Simulation summary

AgTl2ICl6 (C2/m) by r2SCAN+rVV10 → calculated band gap E_g 1.07 eV